Computed values

[vdW-DF2] Ta2Pt2GeSi in Pmc21, #26: DOS within ~0.4 eV of EF = 0.557 states/eV per atom
[rev-vdW-DF2] VSn3Se8 in P-3m1, #164: DOS within ~0.4 eV of EF = 0.585 states/eV per atom, electron spin polarization in an energy window around EF = 27.54 %, highest spin magnetic moment among all atomic sites = 1.040 μ_B
[DFT (LDA)] Ba2FeCu3Ga10 in Cm, #8: DOS within ~0.4 eV of EF = 0.397 states/eV per atom
[DFT-PBEsol] Pt3Tl7 in Im-3m, #229 (remark: doubtful): DOS within ~0.4 eV of EF = 0.326 states/eV per atom
[rSCAN] ZrTiVN3 in P3m1: DOS within ~0.4 eV of EF = 0.558 states/eV per atom
[MS0] TiVSn2S8 in P-3m1: DOS within ~0.4 eV of EF = 0.207 states/eV per atom, electron spin polarization in an energy window around EF = 67.67 %, highest spin magnetic moment among all atomic sites = 1.338 μ_B
[rVV10] Hf4ZrS8Te2 in P3m1, #156: DOS within ~0.4 eV of EF = 0.257 states/eV per atom, shear modulus (VRH average) = 22.26 GPa, polycrystalline Young's modulus (Hill) = 55.48 GPa, elastic stiffness c11 = 115.0 GPa, elastic stiffness c12 = 24.48 GPa, elastic stiffness c13 = 11.89 GPa
[DFT (LDA)] V6TeSe in P3, #143: DOS within ~0.4 eV of EF = 0.663 states/eV per atom